Q: What does DFT-PBE give for L12 Ni₃Pt (remark: doubtful)?
A: The mean Fermi velocity is 2.369 10⁵ m/s.

Task: estimate the DFT-PBE result for NbWMo (space group P3m1) (-1% biaxial strain in the (0001) plane).
Answer: mean Fermi velocity 7.705 10⁵ m/s

Q: What does PBE+SOC give for SnGe (space group P6₃/mmc)?
A: The mean Fermi velocity is 9.254 10⁵ m/s.

Q: What does DFT-PBE give for B2 CoTi (space group Pm-3m)?
A: The mean Fermi velocity is 3.367 10⁵ m/s and the largest spin moment on one atom is 0.908 μB.

Task: estimate the DFT-r2SCAN result for Li₂InSn (space group Fm3̄m) (at 6 GPa) (remark: doubtful).
Answer: mean Fermi velocity 12.67 10⁵ m/s

Task: estimate the DFT-PBEsol result for TaNbP₂ (space group P3m1).
Answer: mean Fermi velocity 2.214 10⁵ m/s

Q: What does DFT-r2SCAN give for InS (indium monosulfide) (space group P6₃/mmc) (remark: doubtful)?
A: The mean Fermi velocity is 7.395 10⁵ m/s.

Q: What does DFT-PBEsol give for RhAgCu (space group P3m1) (remark: doubtful)?
A: The mean Fermi velocity is 3.538 10⁵ m/s.